According to revPBE, alpha-Ta (at p = 1.5 GPa) has a density of states within about 0.2 eV of the Fermi energy of 1.356 states/eV per atom and an average Fermi velocity of 5.811 10⁵ m/s. According to PBE, hexagonal lanthanum platinum zinc germanide (La$_2$PtZnGe$_2$) (P$\bar{6}$m2, no. 187) has a density of states within about 0.2 eV of the Fermi energy of 0.600 states/eV per atom. According to LDA, SnMoO4 (Cmmm) (+1.5% biaxial strain in the (001) plane) has a density of states within about 0.2 eV of the Fermi energy of 0.409 states/eV per atom, a spin polarization ratio near the Fermi energy of 64.25 % and a maximum local spin moment of 1.698 μ_B. At the PBE level, cubic Pb (Fm$\bar{3}$m, no. 225) (remark: doubtful) shows a density of states within about 0.2 eV of the Fermi energy of 0.525 states/eV per atom. At the PBEsol level, hexagonal intermetallic Mn$_4$HgPb (P$\bar{6}$m2, no. 187) (remark: not the ground state) shows a density of states within about 0.2 eV of the Fermi energy of 0.832 states/eV per atom, a spin polarization ratio near the Fermi energy of -37.55 % and a maximum local spin moment of 3.433 μ_B. At the r2SCAN level, tetragonal intermetallic La$_2$Cu$_2$Mg (P4/mbm, no. 127) shows a density of states within about 0.2 eV of the Fermi energy of 0.854 states/eV per atom. At the BLYP level, monoclinic intermetallic TaW$_7$ (C2/m, no. 12) (-0.75% (001) biaxial strain) shows a density of states within about 0.2 eV of the Fermi energy of 0.419 states/eV per atom. According to PBE, rhombohedral ordered NiGe$_{0.25}$Si$_{0.75}$ (R3, no. 146) has a density of states within about 0.2 eV of the Fermi energy of 0.354 states/eV per atom.